First-principles data

Formula & Case & Method & Remark & Bond dissociation energy at 0 K [eV] \\
\hline
the gas-phase dissociation Si(nPr)Cl3 → Si(nPr)Cl2 + Cl & - & CCSD(T)//ωB97X-D3(BJ) & not checked against measurements & 4.80 \\
gas-phase dissociation ZnH(iPr) → ZnH + iPr & - & ωB97M-V//ωB97X-D3(BJ) & not checked against measurements & 2.64 \\
the gas-phase dissociation TaF → Ta + F & - & r2SCAN-D4//ωB97X-D3(BJ) & not checked against measurements; includes a large, rough spin-orbit shift; an atom's spin-orbit lowering may be too small & 6.02 \\
the gas-phase dissociation n-C3F7OCF=CF2 → n-C3F7 + CF2CFO & parent molecule: perfluoro(propyl vinyl ether) & B2GP-PLYP-D3(BJ)//ωB97X-D3(BJ) & not checked against measurements & 2.04 \\
splitting of a free AlHI molecule into neutral AlH and I fragments & - & CCSD(T)//ωB97X-D3(BJ) & not checked against measurements & 2.11 \\
the gas-phase dissociation NbO(OMe) → Nb(OMe) + O & - & CCSD(T)//ωB97X-D3(BJ) & not checked against measurements; some of this molecule's thresholds have a large triples correction & 7.66 \\
RuF₃ + NH₂ dissociation channel of the isolated RuF₃(NH₂) molecule & - & CCSD(T)//ωB97X-D3(BJ) & not checked against measurements; a ground state's spin is unsure & 2.50 \\
gas-phase dissociation GaH2(NEtMe) → GaH(NEtMe) + H & - & r2SCAN-D4//ωB97X-D3(BJ) & not checked against measurements & 3.35 \\
splitting of a free ZrHF₂ molecule into neutral ZrHF and F fragments & - & r2SCAN-D4//ωB97X-D3(BJ) & not checked against measurements & 6.89 \\
the gas-phase dissociation B(NMe2) → B + NMe2 & - & B2GP-PLYP-D3(BJ)//ωB97X-D3(BJ) & not checked against measurements & 5.14 \\
splitting of a free SiHCl molecule into neutral SiH and Cl fragments & - & CCSD(T)//ωB97X-D3(BJ) & not checked against measurements & 4.38 \\
the gas-phase dissociation SiH3(OEt) → SiH2(OEt) + H & - & ωB97M-V//ωB97X-D3(BJ) & not checked against measurements & 3.94 \\
splitting of a free NbOCl₂ molecule into neutral NbOCl and Cl fragments & - & ωB97M-V//ωB97X-D3(BJ) & not checked against measurements & 4.81 \\
the gas-phase dissociation CHF2OCH3 → CH3OCF2 + H & parent molecule: difluoromethyl methyl ether & PBE0-D3(BJ)//ωB97X-D3(BJ) & not checked against measurements & 4.20 \\
splitting of a free MoF₅Cl molecule into neutral MoF₄Cl and F fragments & - & B2GP-PLYP-D3(BJ)//ωB97X-D3(BJ) & not checked against measurements & 3.49 \\
the gas-phase dissociation CHFClI → CHFI + Cl & - & B2GP-PLYP-D3(BJ)//ωB97X-D3(BJ) & not checked against measurements & 3.33 \\